Calculated properties

LDA predicts that La6MnZnN2 (space group I4/mmm) (+2.4% biaxial strain in the (110) plane) has a mean density of states in a window of roughly ±0.2 eV centred on E_F of 1.042 states/eV per atom, a spin polarization P close to the Fermi level of -10.29 % and a maximum site-projected spin moment of 3.626 Bohr magnetons.